Crystal & Space group & System & Functional & Maximum dynamically screened moment of a d shell in the paramagnetic state [μ_B] & Largest instantaneous d-electron local moment [μ_B] \\
\hline
tetragonal PtPd4InGe & P4/mmm, No. 123 & neutral antisite In on the Pd sublattice (InPd), 28-atom supercell & PBEsol+DMFT & 0.025 & 0.723 \\